ordered Na₂Se₀.₅S₂.₅ in Cm, no. 8; LDA (remark: doubtful); hole eff. mass (directional harmonic avg.) 1.173 m_e
ordered InP₀.₂As₀.₈ in R3m, no. 160; PBEsol; calculated band-gap energy 0.0 eV
ordered Ge₀.₈₇₅Si₀.₁₂₅ in R3, no. 146, Sb substitutional on Ge (site 2 of 3), 14.3% Sb doping; PBEsol; DOS near E_F (about ±0.4 eV) 0.321 states/eV per atom
Zr₃Se₂S₄ in P1̄, no. 2, freestanding sheet, 1 ML; r²SCAN+D3(BJ); valence band maximum below the vacuum level 6.5 eV
AlBSbP in I2₁2₁2₁, no. 24; PBEsol; density 4.165 g/cc; mean nearest-neighbour distance 2.187 Å; lattice constant a 5.220 Å; unit-cell edge length b 5.288 Å; cell parameter along the c axis 11.01 Å; average nearest-neighbor distance around Sb (CN = 4) 2.482 Å
Fe-W-Ni compound Fe₂W₂Ni in Cmmm, no. 65; PBE; DOS near E_F (about ±0.4 eV) 1.004 states/eV per atom
Cu₂NF in P4̄m2, no. 115; LDA; DOS near E_F (about ±0.4 eV) 0.361 states/eV per atom
sodium tin arsenide (NaSn₂As₂) in R3̄m, no. 166, (112̄0) face, 6.1 Å thin film; PBEsol; DOS near E_F (about ±0.2 eV) 0.878 states/eV per atom
delafossite InCuO₂(101̄0) in R3̄m, no. 166, 4.8 Å thin film; PBE; calculated band-gap energy 0.0 eV
ordered TaW₀.₅Mo₀.₅S₄ in Pmm2, no. 25, neutral Ta vacancy (site 2 of 2), relative to the pure elements, supercell of 24 atoms; MACE-MPA-0 (machine-learned potential) (remark: doubtful: it includes the strain energy of another functional's geometry); energy of formation 5.8 eV
Mn-Co-Ni compound Mn₃Co₂Ni₇ in P2/m, no. 10, neutral Ni vacancy (site 2 of 5), relative to the pure elements, supercell of 24 atoms; PBEsol; energy of formation 2.2 eV
GaAlNP in Pmm2, no. 25, Zn substitutional on Ga, on 1 of 8 sublattice sites; PBE; lattice constant a 3.434 Å; unit-cell edge length b 3.578 Å; cell parameter along the c axis 5.038 Å; average distance from the impurity site to the 4 nearest atoms 2.240 Å; relative change in volume per atom -0.206 %